DFT results

a-HfSiO4, reaction Si-O + H2O → Si-OH + H-O of one molecule with one Si-O bond, at one 1.62 Å bond picked as typical, with the attacked Si bonded to 4 O, and the leaving O to 2 Si at an angle of 140° to the bond, in the product
functional: r2SCAN+rVV10
remark: a learned potential made the glass; other bonds change too
net Bader charge of the silicon atom under attack: 3.24 e
Bader charge q(O) of the leaving atom: -1.48 e
Bader charge of the oxygen from the molecule: -1.44 e
Bader charge q(H) of the transferred atom: 0.68 e